Na2Li3InO4 [C2] | DFT-HSE06 | B0 66 GPa
HgAsP [R3m] | MACE-MPA-0 (machine-learned potential) (remark: doubtful: it relaxed to a cell whose proportions differ from the given one's by over 8%) | B0 24 GPa